First-principles data

Within r²SCAN, a neutral vacancy on the iron sublattice in tetragonal Al3 Co4 Fe1 (space group #123) (32-atom cell) is found to have a N(E) within ~0.4 eV of E_F of 0.460 states/eV per atom, a near-E_F spin polarization of -30.07 %, a total spin magnetic moment of the cell of 15.72 μB and a largest atomic spin magnetic moment of 3.030 μB.